Simulation summary

Calculations on electron-impact ion-pair formation from gas-phase CF2CFCF2 producing C2F3⁻ and CF2⁺ (parent molecule: pentafluoroallyl radical) with PBE0-D3(BJ)//ωB97X-D3(BJ) (remark: not checked against measurements) yield a thermochemical threshold at 0 K of 12.57 eV.